[r2SCAN+rVV10 on rescaled r2SCAN geometries] tungsten silicide [I4/mmm], C at a vacancy trap on the W sublattice (remark: not checked against measurements): base-10 logarithm of the number of vacancies per host atom needed to bind half of the carbon atoms at 100 °C = -27.1, base-10 logarithm of the number of vacancies per host atom needed to bind half of the carbon atoms at 400 °C = -14.9, base-10 logarithm of the number of vacancies per host atom needed to bind half of the carbon atoms at 800 °C = -9.3
[RPBE on rescaled r2SCAN geometries] Al3Ru2 [I4/mmm], C at a vacancy trap on the Al sublattice, most stable of the nonequivalent Al vacancy sites (remark: not checked against measurements): base-10 logarithm of the number of vacancies per host atom needed to bind half of the carbon atoms at 100 °C = -28.7, base-10 logarithm of the number of vacancies per host atom needed to bind half of the carbon atoms at 400 °C = -16.2, base-10 logarithm of the number of vacancies per host atom needed to bind half of the carbon atoms at 800 °C = -10.3